Computed values

Formula, Space group, Functional, Bulk modulus [GPa]
MgCd4S4Te, I-4m2, PBE, 50
orthorhombic Ti8C3N, "C222, No. 21", GFN1-xTB (tight binding), 207
orthorhombic Zn3CdSSeTe2, "Pmm2, No. 25", Stillinger-Weber (force field), 68
rhombohedral Al6VGaO12 (aluminum vanadium gallium oxide), "R3, No. 146", SevenNet-l3i5 (machine-learned potential), 227
SnSi3O8, P2, PBEsol, 272
cubic NaLi3H4 (sodium lithium hydride), "Pm-3m, No. 221", PBEsol+D3(BJ), 36
MgZnGeO4, Imma, rigid-ion Morse (force field), 177
monoclinic Hf4Zr2C5N, "Cm, No. 8", PET-OMat-S (machine-learned potential), 232
monoclinic Sb4As2PNF2, "Cm, No. 8", PET-MAD-S 1.6 (machine-learned potential), 18
KNaGa2Te4, I422, PET-OMAD-S+D3(BJ) (machine-learned potential), 28
CsRb3H4, Pm-3m, PBEsol, 12
cubic CoCuAl intermetallic, "F-43m, No. 216", PBEsol, 135
Zr3TiN2, Amm2, PET-OMat-S (machine-learned potential), 173
orthorhombic IrPtGeSi, "Pmc21, No. 26", MACE-MPA-0 (machine-learned potential), 195
rhombohedral HgZnSeTe, "R3m, No. 160", Stillinger-Weber (force field), 55
monoclinic Ca2HfSnO6 (calcium hafnium tin oxide), "P21/c, No. 14", SevenNet-l3i5+D3(BJ) (machine-learned potential), 161
rhombohedral In2AlGaS6 (indium aluminum gallium sulfide), "R3, No. 146", PBE+D3, 80
orthorhombic Fe2GaN3 (iron gallium nitride), "Imm2, No. 44", PET-OMat-S (machine-learned potential), 180
orthorhombic InGaPAs, "Pmm2, No. 25", LDA, 72
BiSbSeTe2, R3m, PBE+D3(BJ), 39
monoclinic LaYGeI2, "P2/m, No. 10", PET-OMAD-S+D3(BJ) (machine-learned potential), 31
trigonal HfZr2N3 (hafnium zirconium nitride), "P-3m1, No. 164", PET-MAD-S 1.6 (machine-learned potential), 210
trigonal Mo2Au intermetallic, "P-3m1, No. 164", EAM (force field), 207
monoclinic B4P3N, "Cm, No. 8", MACE-MPA-0 (machine-learned potential), 168